DFT results

At the DFT-LDA level, C30H20 (P-1) (under 2 GPa) (remark: doubtful) shows a hole effective mass (harmonic mean over directions) of 6.032 mₑ.

According to LAK, CdBe4S3Te2 (Imm2) (+1.12% [001]/[100] shear strain) has a hole effective mass (harmonic mean over directions) of 0.453 mₑ.

At the r2SCAN meta-GGA level, ordered AlAs0.75Sb0.25 (P-4m2) shows a hole effective mass (harmonic mean over directions) of 0.259 mₑ, a Hill-averaged shear modulus G_H of 41.18 GPa, an E_Hill of 103.3 GPa, a C11 of 133.3 GPa and a C12 of 26.35 GPa.

At the rev-vdW-DF2 level, HgO (P3221) shows a hole effective mass (harmonic mean over directions) of 1.658 mₑ.

According to DFT (PBEsol), In2PbZrO6 (R3) has a hole effective mass (harmonic mean over directions) of 2.378 mₑ and a median energy of optical transitions of 6.213 eV.

At the DFT (PBEsol) level, InPS3Se (P1) shows a hole effective mass (harmonic mean over directions) of 0.716 mₑ, a Hill-averaged shear modulus G_H of 12.04 GPa, an E_Hill of 30.23 GPa, a VRH Poisson's ratio of 0.256 and a longitudinal acoustic velocity (polycrystalline average) of 3.196 km s⁻¹.

According to r²SCAN+D3(BJ), CO2 (P42/mnm) (under 1.5 GPa) (remark: doubtful: two programs disagree under rVV10) has a hole effective mass (harmonic mean over directions) of 2.549 mₑ.

According to r2SCAN meta-GGA, Sr4MgZnSb4 (Cm) (-0.75% biaxial strain in the (001) plane) has a hole effective mass (harmonic mean over directions) of 0.302 mₑ, a strain energy per atom of 0.855 meV atom⁻¹ and a mean biaxial stress (tension positive) of -0.516 GPa.